Computed values

With GGA-PBEsol, we obtain for the solute W on the (111) surface of Ir (Fm-3m) (unreconstructed, with the B step (close-packed, with a triangular microfacet), on the vicinal (332) surface with terraces 12.5 Å wide, one W per 8.1 Å of step, with W in place of a top-layer Ir atom at the step's foot) a magnetic moment on the W atom of 0.0 μ_B.
Calculations on W on Ag's site in Ag (Fm-3m) with optB86b-vdW on r²SCAN geometries yield a magnetic moment on the W atom of 1.21 μ_B.